First-principles data

- EuCdSn [P63mc], (10-10) surface, 8.5 Å film: HSE06 computed electronic band gap 0.00 eV